PBEsol run on RhIrPt2 (space group F222) finished: K_0 = 316 GPa
PET-OMat-S (machine-learned potential) run on Ta2MoN3 (space group P-6m2) finished: K_0 = 348 GPa
HSE06 run on YIr3B2 (space group P6/mmm) finished: K_0 = 271 GPa
SevenNet-0 (machine-learned potential) run on Y3As2Bi (space group P-3m1) finished: K_0 = 63 GPa